First-principles data

| compound | space group | system | method | remark | result |
|---|---|---|---|---|---|
| m-HfO2(001) on a-SiO2 | - | O atom (bonded to 1 H at 0.96 Å and 2 Hf at 2.10 to 2.15 Å; bonded to the added H; 0.5 Å into the monoclinic HfO2 from the interface) at interstitial H (charge +1; 0.4 Å into the amorphous SiO2 from the interface) in a stack | HSE | one small model of the interface | ground-state intrinsic atomic orbital (IAO) charge on the oxygen atom -0.74 e |
| gas-phase reaction SbCl2(OMe) → SbCl2 + OMe | - | - | PBE0-D3(BJ) | not checked against measurements | bond dissociation energy at 298 K (as an enthalpy) 286.1 kJ/mol; ΔS of reaction at T = 298 K and p = 1 bar 167 J/(mol K) |
| 5-layer stack of MoS2 in AbA CaC BcB CaC AbA stacking | - | anion positions in capital letters, lowest atomic plane first | rev-vdW-DF2 | not checked against measurements | V_2 − V_1 (mean electrostatic potential at each layer's atoms, layers numbered from the bottom) 71.2 mV; V_3 − V_2 (mean electrostatic potential at each layer's atoms, layers numbered from the bottom) 62.0 mV; V_4 − V_3 (mean electrostatic potential at each layer's atoms, layers numbered from the bottom) -62.0 mV; V_5 − V_4 (mean electrostatic potential at each layer's atoms, layers numbered from the bottom) -71.2 mV |
| antipolar orthorhombic (Pbca) HfO2 with Sr on 3.12% of the cation sites and compensating vacancies on 1.56% of the O sites | - | clamped to the polar phase's (001) plane at +1% biaxial strain, in its own lowest orientation, one quasi-random Hf31SrO63 cell | r²SCAN+rVV10 | not checked against measurements | shortest lattice parameter of the pseudocubic cell 4.973 Å; intermediate pseudocubic lattice constant 5.073 Å; pseudocubic long-axis length 5.296 Å |
| monolayer CuInP2S6 in the CuInP2S6-type structure | - | relaxed from a polar start, dipole pointing up | r²SCAN+rVV10 | another form is lower than the polar one | lattice parameter a 6.087 Å |
| h-BN-like AlN with 8.33% Sc substitution on the cation sublattice, layers constrained to be planar | - | epitaxial constraint: wurtzite-phase (0001), biaxial strain +1%, single quasirandom configuration, Al44Sc4N48 | r²SCAN+rVV10 | - | ECN(Al) 3.8; average first-shell bond length of Al 1.857 Å; ECN(Sc) 4.5; average first-shell bond length of Sc 2.031 Å; ECN(N) 3.8; average first-shell bond length of N 1.867 Å |
| Si(100)-(2×1):F with one F per dimer atom | - | etch step (*Si)CF3 + HF(g) → *SiF + CHF3(g) (HF breaking the last C-Si back bond; once the site has reacted with 2 F2; C in place of the reacting Si atom), cell area 1.18 nm² | HSE06-D3(BJ)//r²SCAN+rVV10 with a CCSD(T) cluster correction | not checked against measurements | reactant adsorption energy (negative if bound) -0.24 eV |
| gaseous GeMe(NMe2) | - | name: (dimethylamido)(methyl)germanium | ωB97M-V//ωB97X-D3(BJ) | - | energy of the relaxed cation relative to the cation at the neutral geometry -0.41 eV |
| NiAl (CsCl structure) Σ3 (112)[1-10] STGB containing Ag substituted for Al | - | GB solute coverage = 1.24 atoms nm⁻² | r²SCAN | not checked against measurements | segregation energy at the most favorable site relative to the corresponding bulk NiAl site, negative if segregating -0.40 eV |
| the transition state of the gas-phase silylation Zn(C2H5)2 + SiHCl3 → Zn(SiCl3)(C2H5) + C2H6 | - | singlet path | ωB97X-D3(BJ) | - | forming H–C bond length 1.45 Å; Mayer's bond order for the nascent hydrogen-carbon bond 0.31 |
| cubic Nb | Im-3m | freestanding 2.99-nm-thick (100)-oriented thin film, 18-layer slab at 300 K, current in the [011] direction | PBEsol on rescaled r²SCAN geometries | not checked against measurements | width-normalised ballistic conductance for a chemical potential shift of -0.2 eV 60.6 G₀/nm; width-normalised ballistic conductance for a chemical potential shift of -0.1 eV 55.6 G₀/nm; width-normalised ballistic conductance for a chemical potential shift of +0.1 eV 46.8 G₀/nm; width-normalised ballistic conductance for a chemical potential shift of +0.2 eV 40.3 G₀/nm |
| m-HfO2 (001) slab in vacuum (P21/c, 6 cation layers) | - | double-sided HF adsorption, 1 per side per 26 Å² cell | PBEsol on r²SCAN+rVV10 geometries | not checked against measurements | surface formation energy (mean of both faces, relative to the crystal and free HF at 0 K) 0.2 J/m^2; ΔE vs. bulk m-phase (P21/c) and free HF at 0 K 50.5 meV per cation; reaction energy per HF taken up by the bare film (negative if exothermic) -2.493 eV |
| single Bi atom on a pristine 2D GaSe sheet, one monolayer thick and freestanding | - | - | rev-vdW-DF2 on r²SCAN+rVV10 geometries | the same calculation in r2SCAN+rVV10 missed its lab check | binding energy at the most stable site, relative to the free atom (positive = bound) 0.28 eV; ETS (through-sheet penetration, free atom = 0) 1.77 eV |
| polar orthorhombic (Pca21) ZrO2 with Ca on 3.12% of the cation sites and Mo on 3.12% of the cation sites | - | stress-free, one quasi-random Zr30CaMoO64 cell, single domain, axis 1 the long one and 3 along the polarization as counted from fluorite | HSE | not checked against measurements | stiffness tensor element c44 81 GPa; stiffness tensor element c55 61 GPa; stiffness tensor element c66 102 GPa |
| Ga- and Nb-codoped o-ZrO2 (Pca2₁), Ga at 6.25% and Nb at 6.25% of the cation sublattice | - | fully relaxed, one Zr28Ga2Nb2O64 SQS, lowest unconstrained polarization switching pathway found for 32 f.u. | r²SCAN+rVV10 | - | V‡ per cation site 33.79 Å3; theoretical E_gap (at the transition state) 3.7 eV |
| low-density amorphous InGaZnO4 (4.75 g/cm³) | - | In atom (bonded to 5 O; to 4 O without the defect; 3.82 Å from the defect) at interstitial H (charge -1; as H on metal; nearest metals Ga at 1.6 Å, Ga at 2.0 Å, Ga at 2.8 Å, Zn at 3.3 Å and In at 3.4 Å) | HSE06 on r²SCAN geometries | such values missed their lab check, which had only other elements; a learned potential made the glass; usually not the lowest form at this charge | QCC C_Q for In-115 272 MHz |
| SnMe(NMe2)3 adsorbed on bare Cu(111) | - | coverage 0.67 per nm², reacted: split into SnC5H15N2 (on Cu) and C2H6N (on Cu), 1 Sn-N bond opened | rev-vdW-DF2 | the same calculation in r2SCAN+rVV10 missed its lab check; other products may be lower | reactive chemisorption energy, gas-phase reference (negative = exothermic) -2.27 eV |
| the gas-phase dissociative electron attachment e⁻ + SH(NEtMe) → S(NEtMe)⁻ + H | - | - | PBE0-D3(BJ)//ωB97X-D3(BJ) | not checked against measurements | 0 K thermochemical threshold energy 1.70 eV |
| amorphous Si2N2O | - | reaction Si-N + HF → Si-F + H-N of one molecule with one Si-N bond, lowest found in a search over such bonds | r²SCAN+rVV10 | barely checked against measurements; a learned potential made the glass; probably about 0.2 eV too low, to judge by coupled cluster on molecules; the molecule may have easier ways to react; the attacked bond doesn't fully break | transition-state energy relative to the gas-phase molecule and pristine glass -0.05 eV |
| the reaction Al(C2H5)Br2* → Al(C2H5)Br* + Br* on Al-terminated Al3Ti(110) | - | - | optB88-vdW//rev-vdW-DF2 | this method puts whole depositions too far uphill | reaction energy E_rxn, non-interacting separate adsorbates 0.14 eV |
| gas-phase reaction Ga(tBu)Cl2 → GaCl2 + tBu | - | - | a collision-limit estimate on ωB97M(2)//PBE0-D3(BJ) | not checked against measurements | log10(k∞,max/s⁻¹) at 200 °C -11.4; log10(k∞,max/s⁻¹) at 300 °C -6.0; log10(k∞,max/s⁻¹) at 400 °C -2.2 |
| Si0.5Ge0.5(100)-(2×1), with one H on each dimer atom | - | reaction Si2H6 → SiH2(SiH3)* + H* (opening one of the surface's Si-Ge bonds), 1.22 nm² cell, gas at 10 Pa | transition-state theory on optB88-vdW//r²SCAN+rVV10 | r2SCAN+rVV10 missed its lab check on sticking probabilities; one random arrangement of the alloy; with estimated vibrations | kB T² d ln k/dT for the reaction from the adsorbed state at 250 °C 1.86 eV; log10(k/s⁻¹) from the adsorbed state at 250 °C -5.1; log10(k_rev/s⁻¹) at 250 °C -5.5; lg of the reactive collision probability at the surface at 250 °C -17.3 |
| XeF2(ads) on a-SiO2, OH site density 4.1 /nm² | - | coverage 0.69 per nm², reacted: split into XeF (on O) and F (on Si), 1 Xe-F bond opened | HSE06-D3//r²SCAN+rVV10 | the same calculation in r2SCAN+rVV10 missed its lab check; one small patch, and a learned potential made the glass; the surface is metastable, as it has a lower form; other products may be lower | reactive chemisorption energy, gas-phase reference (negative = exothermic) -1.07 eV |
| wz-Al0.75Sc0.25N with O impurities on 6.25% of anion lattice sites, compensated by vacancies on 2.08% of cation lattice sites | - | (0001) growth plane, 0% biaxial strain, disorder represented by a single quasi-random Al35Sc12N45O3 supercell | GGA-PBEsol | not checked against measurements | ε⊥(0) relative to c at fixed strain 9.38; static relative permittivity εr along c at constant strain 12.33 |